First-principles data

4H-SiC (P63mc), O on C's site, on the 2b site with 4 Si neighbours at a mean 1.88 Å
functional: DD-RSH-CAM
distance from the O atom to its nearest neighbour, Si (charge +2): 1.98 Å
displacement of the O atom from the lattice site (charge +2): 0.01 Å
distance from the O atom to its nearest neighbour, Si (charge +1): 1.83 Å
displacement of the O atom from the lattice site (charge +1): 0.38 Å
distance from the O atom to its nearest neighbour, Si (charge 0): 1.75 Å
displacement of the O atom from the lattice site (charge 0): 0.70 Å